Compound & Space group & Theory & Result \\
\hline
KRu(PO4)2 & P-1 & r2SCAN shifted to the HSE06 gap & RI (long-wavelength limit) 2.10; high-frequency relative permittivity 4.43; real refractive index (589 nm) 2.54; long-wavelength Δn 0.171; birefringence (λ = 589 nm) 0.538; photon energy hν at the 1 per micron onset of direct absorption 2.18 eV \\
Na$_2$InCrSe$_4$ & P2/m & r2SCAN shifted to the HSE06 gap & RI (long-wavelength limit) 2.68; high-frequency relative permittivity 7.18; real refractive index (589 nm) 3.22; long-wavelength Δn 0.244; birefringence (λ = 589 nm) 0.469; photon energy hν at the 1 per micron onset of direct absorption 2.07 eV \\
Ba2BiTaO6 & R-3 & r2SCAN shifted to the HSE06 gap & RI (long-wavelength limit) 2.20; high-frequency relative permittivity 4.82; real refractive index (589 nm) 2.27; long-wavelength Δn 0.020; birefringence (λ = 589 nm) 0.017; Abbe number 22 \\
skutterudite Ge$_3$Ir$_2$S$_3$ & - & r2SCAN shifted to the HSE06 gap & RI (long-wavelength limit) 3.35; high-frequency relative permittivity 11.2; real refractive index (589 nm) 3.81; long-wavelength Δn 0.004; birefringence (λ = 589 nm) 0.024; photon energy hν at the 1 per micron onset of direct absorption 1.91 eV \\
SrHgNpI6 & P312 & r2SCAN+rVV10 shifted to the HSE06 gap & RI (long-wavelength limit) 2.65; high-frequency relative permittivity 7.02; real refractive index (589 nm) 2.31; long-wavelength Δn 0.008; birefringence (λ = 589 nm) 0.008; photon energy hν at the 1 per micron onset of direct absorption 0.70 eV \\
Na3Au(S2O3)2·2H2O & P21/c & r2SCAN shifted to the HSE06 gap & RI (long-wavelength limit) 1.77; high-frequency relative permittivity 3.12; real refractive index (589 nm) 1.81; long-wavelength Δn 0.108; birefringence (λ = 589 nm) 0.122; Abbe number 28 \\
La5GdN6 & P1 & r2SCAN shifted to the HSE06 gap & RI (long-wavelength limit) 2.85; high-frequency relative permittivity 8.10; real refractive index (589 nm) 3.43; long-wavelength Δn 0.260; birefringence (λ = 589 nm) 0.325; photon energy hν at the 1 per micron onset of direct absorption 1.66 eV \\
TlHgIrF6 & P-31c & r2SCAN shifted to the HSE06 gap & RI (long-wavelength limit) 1.89; high-frequency relative permittivity 3.56; real refractive index (589 nm) 2.16; long-wavelength Δn 0.279; birefringence (λ = 589 nm) 0.595; photon energy hν at the 1 per micron onset of direct absorption 2.54 eV \\
BaLaNiTe$_3$ & Cmcm & r2SCAN+rVV10 shifted to the HSE06 gap & RI (long-wavelength limit) 2.88; high-frequency relative permittivity 8.30; real refractive index (589 nm) 3.06; long-wavelength Δn 0.223; birefringence (λ = 589 nm) 0.323; photon energy hν at the 1 per micron onset of direct absorption 1.27 eV \\
BaTcO$_4$ & I4$_1$/a & r2SCAN shifted to the HSE06 gap & RI (long-wavelength limit) 2.04; high-frequency relative permittivity 4.17; real refractive index (589 nm) 1.85; long-wavelength Δn 0.089; birefringence (λ = 589 nm) 0.222; photon energy hν at the 1 per micron onset of direct absorption 1.86 eV \\
C$_{12}$H$_9$NO$_3$S$_2$ & P$\bar{1}$ & r2SCAN+rVV10 shifted to the HSE06 gap & RI (long-wavelength limit) 1.94; high-frequency relative permittivity 3.77; real refractive index (589 nm) 2.08; long-wavelength Δn 0.549; birefringence (λ = 589 nm) 0.770; Abbe number 6.1 \\
Na$_3$LaY$_2$Te$_6$ & C2/m & r2SCAN+rVV10 shifted to the HSE06 gap & RI (long-wavelength limit) 2.58; high-frequency relative permittivity 6.68; real refractive index (589 nm) 2.90; long-wavelength Δn 0.149; birefringence (λ = 589 nm) 0.259; photon energy hν at the 1 per micron onset of direct absorption 2.80 eV \\
ZnMnCr$_4$Se$_8$ & F$\bar{4}$3m & r2SCAN shifted to the HSE06 gap & RI (long-wavelength limit) 2.98; high-frequency relative permittivity 8.91; real refractive index (589 nm) 3.76; photon energy hν at the 1 per micron onset of direct absorption 1.99 eV; calculated onset–gap separation (E$_{onset}$ − E$_{gap}$) 0.78 eV; photon energy hν at the 10 per micron onset of direct absorption 2.21 eV \\
C$_{13}$H$_{11}$BrO$_2$ & P2$_1$ & r2SCAN+rVV10 shifted to the HSE06 gap & RI (long-wavelength limit) 1.86; high-frequency relative permittivity 3.47; real refractive index (589 nm) 1.97; long-wavelength Δn 0.545; birefringence (λ = 589 nm) 0.742; photon energy hν at the 1 per micron onset of direct absorption 2.98 eV \\
GaNb3(PO4)6 & R3 & r2SCAN shifted to the HSE06 gap & RI (long-wavelength limit) 1.78; high-frequency relative permittivity 3.16; real refractive index (589 nm) 1.82; long-wavelength Δn 0.014; birefringence (λ = 589 nm) 0.016; Abbe number 25 \\
C$_4$H$_{26}$B$_{14}$N$_4$O$_{26}$ & P$\bar{1}$ & r2SCAN+rVV10 shifted to the HSE06 gap & RI (long-wavelength limit) 1.53; high-frequency relative permittivity 2.33; real refractive index (589 nm) 1.54; long-wavelength Δn 0.064; birefringence (λ = 589 nm) 0.066; Abbe number 85 \\
BiNiV$_2$O$_8$ & P$\bar{3}$m1 & r2SCAN+U shifted to the HSE06 gap & RI (long-wavelength limit) 2.30; high-frequency relative permittivity 5.27; real refractive index (589 nm) 2.63; long-wavelength Δn 0.148; birefringence (λ = 589 nm) 0.123; photon energy hν at the 1 per micron onset of direct absorption 2.12 eV \\
Cu3TaTeS3 & R3m & r2SCAN shifted to the HSE06 gap & RI (long-wavelength limit) 2.61; high-frequency relative permittivity 6.80; real refractive index (589 nm) 2.83; long-wavelength Δn 0.084; birefringence (λ = 589 nm) 0.118; photon energy hν at the 1 per micron onset of direct absorption 3.07 eV \\
InUCl$_5$ & C2/c & r2SCAN+U shifted to the HSE06 gap & RI (long-wavelength limit) 1.80; high-frequency relative permittivity 3.26; real refractive index (589 nm) 1.86; long-wavelength Δn 0.092; birefringence (λ = 589 nm) 0.113; Abbe number 17 \\
RbSr$_2$PuO$_5$ & Immm & r2SCAN shifted to the HSE06 gap & RI (long-wavelength limit) 1.87; high-frequency relative permittivity 3.51; real refractive index (589 nm) 1.91; long-wavelength Δn 0.095; birefringence (λ = 589 nm) 0.103; Abbe number 29 \\
Li$_2$Mn(SO$_4$)$_2$ & P2$_1$/c & r2SCAN+U shifted to the HSE06 gap & RI (long-wavelength limit) 1.58; high-frequency relative permittivity 2.49; real refractive index (589 nm) 1.59; long-wavelength Δn 0.010; birefringence (λ = 589 nm) 0.010; Abbe number 75 \\
SrSmAlO$_4$ & I4mm & r2SCAN shifted to the HSE06 gap & RI (long-wavelength limit) 1.92; high-frequency relative permittivity 3.70; real refractive index (589 nm) 1.95; long-wavelength Δn 0.032; birefringence (λ = 589 nm) 0.033; Abbe number 48 \\
Cu$_2$MgSnTe$_4$ & I$\bar{4}$ & r2SCAN+rVV10 shifted to the HSE06 gap & RI (long-wavelength limit) 3.35; high-frequency relative permittivity 11.2; real refractive index (589 nm) 2.74; long-wavelength Δn 0.081; birefringence (λ = 589 nm) 0.045; photon energy hν at the 1 per micron onset of direct absorption 0.82 eV \\
NaMg2InSe4 & I-42m & r2SCAN+rVV10 shifted to the HSE06 gap & RI (long-wavelength limit) 2.16; high-frequency relative permittivity 4.68; real refractive index (589 nm) 2.28; long-wavelength Δn 0.016; birefringence (λ = 589 nm) 0.024; Abbe number 12 \\